formula & space group & system & functional & remark & result & lab value \\
\hline
Mg5SSe4 & I4/mmm & -1.5% biaxial strain in the (001) plane & GGA-PBEsol & - & static ε_r 16.5 & - \\
Ag₂PbS₄Sr & I-42m & +1.5% uniaxial strain along [100] & GGA-PBEsol & without LO-TO splitting & highest phonon wavenumber at q = 0 (without LO–TO splitting) 312 cm-1 & - \\
AgGeRh₂ & P4/mmm & - & HSE & without LO-TO splitting & highest phonon wavenumber at q = 0 (without LO–TO splitting) 274 cm-1 & - \\
Au₆Bi₂In₃Sb & P1 & - & HISS+SOC & - & calculated band gap E_g 0.00 eV & - \\
Ag₃F₇Ti & R3m & - & PET-MAD-S 1.6+D3(BJ) (machine-learned potential) & - & formation energy per atom -2.30 eV per atom & - \\
CsIO₆Sr₂ & R-3 & - & MN15 & - & calculated direct gap E_g,dir 6.364 eV & - \\
CoNZn₃ & P4/mmm & - & GGA-PBEsol & - & cell parameter a 4.134 Å; lattice parameter c 3.596 Å; calculated density 7.270 g/cm³; mean distance to the closest neighbouring atom 2.094 Å; average distance between Co and its 2 nearest neighbours 1.798 Å & - \\
In₂S & Cmcm & -4.5% biaxial strain in the (001) plane & r²SCAN & - & cell parameter a 3.778 Å; b-axis length 12.04 Å; lattice parameter c 6.022 Å; calculated density 6.346 g/cm³; mean distance to the closest neighbouring atom 2.658 Å; shortest bond length from S to its first coordination sphere 2.628 Å & unstrained In2S (phase not stated): density 5.9 g/cm³ \\
Ba₂PdSr₂ & P4/mmm & - & r²SCAN & - & atomic volume 48.8 Å^3/atom & - \\
MoP₂Ti & P-3m1 & - & LDA & - & calculated band gap E_g 0.00 eV & - \\
AgCu & P6₃/mmc & - & HSE & - & density of states N(E) averaged over approximately E_F ± 0.2 eV 0.229 states/eV per atom; mean Fermi speed 10.16 10⁵ m/s & - \\
Mg₃SeTe₄Zn₂ & R3m & - & GGA-PBEsol & - & atomic volume 29.8 Å^3/atom & - \\
BaCl₃Cs & P4/mbm & - & HSE06+BSE & - & BSE refractive index at 589 nm 1.759 & - \\
TaNbMn & Imma & - & r2SCAN+rVV10 & - & atomic volume 16.0 Å^3/atom & - \\
Ca₂CuGaRh & Imm2 & - & PBEsol+DMFT & - & calculated band gap E_g 0.00 eV & - \\
HfSe₂Te₂Zr & Cm & - & r2SCAN+D3(BJ) & - & cell parameter a 14.62 Å; b-axis length 3.875 Å; lattice parameter c 6.709 Å; calculated density 6.714 g/cm³; mean distance to the closest neighbouring atom 2.740 Å; conventional unit cell angle β 117.3 ° & - \\
SiSn & P-6m2 & - & GFN1-xTB (tight binding) & - & lowest ω_opt(Γ) (< 0 if imaginary) 41.30 cm-1 & - \\
InGaBAs3 & Imm2 & - & r²SCAN & - & lowest ω_opt(Γ) (< 0 if imaginary) 57.31 cm-1; direction-averaged lattice contribution to the thermal conductivity at 300 K 15.77 W/m·K; orientation-averaged phonon thermal conductivity at 300 K for isotopically pure material 15.93 W/m·K & - \\
AuMgPd & I4mm & - & SevenNet-l3i5 (machine-learned potential) & without LO-TO splitting & highest phonon wavenumber at q = 0 (without LO–TO splitting) 227 cm-1 & - \\
KLaRbTe₄Y & P2/m & +1.6% biaxial strain in the (001) plane & PET-OMat-S (machine-learned potential) & - & atomic volume 39.8 Å^3/atom & - \\
C₂MnN₂SSe & Cm & - & HSE & not the ground state & magnetization M 0.71 Bohr magnetons per atom & - \\
Ge₅Si₃W₄ & Imm2 & at 10 GPa & r2SCAN+SOC & - & atomic volume 13.8 Å^3/atom & - \\
Ba₄BrSbSe₂ & I4/mmm & - & r²SCAN & - & atomic volume 39.3 Å^3/atom & - \\
CoGeTi & P-62m & +3.6% biaxial strain in the (0001) plane & BEEF-vdW & doubtful: the cells may be in different spin or electronic states, so their differences needn't come from the stated change & density of states N(E) averaged over approximately E_F ± 0.2 eV 0.741 states/eV per atom; spin polarisation of the electronic states near the Fermi level -7.39 %; highest spin moment of any atom 0.797 Bohr magnetons; avg. in-plane stress (+ = tension) 3.062 GPa & - \\
Cu₂Sb₂Th & P-3m1 & - & PET-OMat-S (machine-learned potential) & without LO-TO splitting & highest phonon wavenumber at q = 0 (without LO–TO splitting) 202 cm-1 & - \\
Cl₄GaOTa & C2 & - & HSE & - & calculated direct gap E_g,dir 3.154 eV & - \\
AlBiO₆Sr₂ & I4/m & - & HSE & - & cell parameter a 5.559 Å; lattice parameter c 8.030 Å; calculated density 6.788 g/cm³; mean distance to the closest neighbouring atom 2.073 Å & - \\
CdSe₅Zn₄ & R3m & - & r²SCAN & - & atomic volume 23.9 Å^3/atom & - \\
FeMnP₂Zr & F222 & - & GGA-PBEsol & - & calculated band gap E_g 0.00 eV & - \\
CdNiSe₄Sn & I-4 & - & GGA-PBEsol & not the ground state & lowest ω_opt(Γ) (< 0 if imaginary) 34.61 cm-1 & - \\
HfMg₃Pd₃Ti₂Zr₃ & Cmm2 & - & GGA-PBEsol & doubtful: it relaxed to a cell whose proportions differ from the given one's by over 8% & aggregate compressional wave velocity V_P 4.605 km s⁻¹; isotropic aggregate V_S 2.423 km s⁻¹; Debye temperature from elastic constants 304.4 K & - \\
AgNi4Sn & F-43m & - & r²SCAN & - & lowest ω_opt(Γ) (< 0 if imaginary) 83.78 cm-1 & - \\